Relaxed structures from a DFT study of the reaction CH3C(C)NCCHN* → CH3C(C)NC* + HCN* on Al/Co-terminated CoAl(110) precovered with 3.3 AlCl per nm²

They can include metastable forms and reference structures, such as a clean host or a free molecule. Learned potentials proposed many of the starting structures, and made any amorphous part.

A slab (Al35Cl3Co32), relaxed in rev-vdW-DF2 with the first 32 atoms held:
70
Lattice="9.8332 0 0 -3.2777 9.2708 0 0 0 25" pbc="T T F"
Al 0 0 6
Co 2.458 0 6
Al 4.917 0 6
Co 7.375 0 6
Co -0.819 2.318 6
Al 1.639 2.318 6
Co 4.097 2.318 6
Al 6.555 2.318 6
Al -1.639 4.635 6
Co 0.819 4.635 6
Al 3.278 4.635 6
Co 5.736 4.635 6
Co -2.458 6.953 6
Al 0 6.953 6
Co 2.458 6.953 6
Al 4.917 6.953 6
Co 0.819 1.159 8.007
Al 3.278 1.159 8.007
Co 5.736 1.159 8.007
Al 8.194 1.159 8.007
Al 0 3.477 8.007
Co 2.458 3.477 8.007
Al 4.917 3.477 8.007
Co 7.375 3.477 8.007
Co -0.819 5.794 8.007
Al 1.639 5.794 8.007
Co 4.097 5.794 8.007
Al 6.555 5.794 8.007
Al -1.639 8.112 8.007
Co 0.819 8.112 8.007
Al 3.278 8.112 8.007
Co 5.736 8.112 8.007
Al 0.007 0.011 10.026
Co 2.441 0.02 10.013
Co -0.795 2.308 10.014
Co 4.073 2.328 10.013
Al 6.555 2.318 10.007
Co 0.837 4.616 10.014
Al 3.27 4.625 10.026
Co 5.722 4.644 9.996
Al 8.184 4.643 9.996
Co 2.471 6.943 9.996
Al 0 6.953 10.007
Al 4.917 6.953 10.01
Co 7.363 6.963 9.996
Al 1.649 9.264 9.996
Co 4.111 9.263 9.996
Al 1.639 2.318 10.069
Co 5.734 1.124 11.919
Co 7.377 3.511 11.919
Co -0.852 5.78 11.919
Co 0.852 8.126 11.918
Co 4.082 5.774 11.954
Co 5.751 8.133 11.954
Al 3.328 1.123 12.083
Al 8.132 1.198 12.072
Al 4.979 3.437 12.072
Al -0.051 3.512 12.083
Al 1.581 5.84 12.072
Al -1.581 8.066 12.072
Co 0.808 1.142 12.162
Co 2.47 3.493 12.162
Al 6.529 5.813 12.184
Al 3.304 8.093 12.184
Al 3.433 4.857 13.932
Al 6.4 9.05 13.932
Al 1.639 2.317 14.002
Cl 3.705 5.253 15.972
Cl 6.124 8.657 15.972
Cl 1.64 2.317 16.1
